First-principles data

Q: What does DD-r²SCAN give for S_O in beta-gallium oxide [#12] (O site with Ga coordination number 3 and average bond distance 1.91 Å, supercell moment 1 μB for charge +3, 0 μB for charge +2) (remark: one charge is never the lowest (negative U))?
A: The mass-weighted displacement ΔQ between the charge states (+3/+2) is 3.04 amu^½ Å and the largest displacement of an atom between the charge states (+3/+2) is 0.18 Å.

Q: What does PBEsol ΔSCF on r²SCAN+rVV10 geometries give for a C atom (bonded to 2 H and O, and to O of the surface) of intact adsorbed HCHO on hydroxylated monoclinic HfO2(-111), with 2.3 terminal OH and 2.3 bridging OH per nm² (coverage 0.76 per nm²) (remark: its lab check passed, but had no case like this; a bond of the surface opens)?
A: The core-level C 1s binding energy (from the vacuum level of the adsorbate-free surface, calibrated to one measured line) is 292.33 eV.

Q: What does r²SCAN+rVV10 give for the etch step *Ta + *OH + HF(g) + HF(g) → *Ta-F + HF(g) + H2O(g) (HF turning OH into H2O, with a second HF as the proton's relay) on amorphous Ta2O5 with 4.7 OH per nm² (at a site with one Ta that starts bonded to O at 1.88, O at 1.89, O at 1.90, O at 1.91 and O at 2.05 Å, 1.27 nm² cell) (remark: not checked against measurements; one patch of a glass that a learned potential made; the surface is metastable, as it has a lower form)?
A: The co-adsorption energy of both molecules before reaction (negative if bound) is -1.44 eV, the reaction energy (from the separated reactants to the separated products) is -0.41 eV, the reaction energy (from the separated reactants to the separated products, at the best site found) is -0.56 eV, the reaction energy (from the separated reactants to the adsorbed products, before desorption) is -1.77 eV and the desorption energy of both gaseous products is 1.36 eV.

Task: estimate the DFT (PBEsol) result for Zn5 cluster adsorbed on clean RuO2(110) (most favorable stacked or standing-up configuration) (remark: the slab's magnetism may be an artefact).
Answer: shortest Zn-Zn distance within the cluster 2.40 Å, shortest distance to a surface O atom 1.88 Å, net Bader charge on the cluster 2.10 e, net Hirshfeld spin moment on the cluster 0.0 μB and adhesion energy against the free cluster frozen in this shape (positive if bound) 7.03 eV

Q: What does HSE06 at r²SCAN's lattice give for Si on Y's site in cubic Y2O3 [Ia-3] (charge +2, C1 but nearly C2 symmetry)?
A: The mean distance from Si to 4 O neighbours (for the defect's Si) is 1.681 Å.

Task: estimate the r²SCAN+rVV10 on r²SCAN geometries result for the recoil ejection of Cu from the surface of clean Cu(111) + 9.1 H/nm² (Cu launched straight out along the surface normal, 9×Cu-Cu + 2×Cu-H bonds, 0.93 Å under the highest atom, A = 0.66 nm², T = 0 K) (remark: the same calculation in r2SCAN missed its lab check on differences between elements' cohesive energies).
Answer: frozen-atom removal energy (to take neutral Cu far away with every atom frozen) 5.25 eV

Q: What does RPBE//rev-vdW-DF2 give for COOH adsorbed on Rh(211) precovered with 1.7 (Cp) per nm² (1.78 nm² cell) (remark: the same calculation in rev-vdW-DF2 missed its lab check on clean surfaces; the search may have missed a lower arrangement of the layer)?
A: The formation energy (against H2O(g), CH4(g) and H2(g)) is 1.64 eV.

Task: estimate the DFT (LDA) result for AlN (wurtzite), Mg content 16.7% and Si content 16.7% of cation sites (film orientation (0001), biaxial strain -1%, one Al32Mg8Si8N48 SQS, switching path: uniform, via layered hexagonal) (remark: not checked against measurements).
Answer: switching barrier 475.9 meV per formula unit, energy of the reversed state relative to the start, with the dopants left in place 0.6 meV per formula unit and spontaneous polarization (half the charge switched along c) 140.6 μC/cm²